First-principles data

Crystal	Space group	Case	Theory	Result
monoclinic In₈SeS₅Cl₆	Cm, monoclinic	-	r2SCAN+rVV10	shear modulus 12 GPa; Young's modulus 30 GPa
tetragonal Ag₂MgGeS₄	I-4, tetragonal	-	G0W0 from r2SCAN (with r2SCAN's spin-orbit coupling added)	theoretical excess of the least direct gap over the band gap by G0W0 with spin-orbit coupling 0.00 eV
Y8O10(O2)F2	C2/m	-	a learned potential, quasi-harmonic to first order, on a structure that the potential relaxed and DFT didn't	mean linear thermal expansion at 300 K by a learned potential 10.1 10⁻⁶/K; mean linear thermal expansion from 300 to 1000 K by a learned potential 11.4 10⁻⁶/K; mean Grüneisen parameter at 300 K by a learned potential 1.76; thermal pressure coefficient at 300 K by a learned potential 4.45 MPa/K
Y3AlThGe3O14	R-3m	neutral O vacancy, O-rich	r²SCAN	formation energy 5.18 eV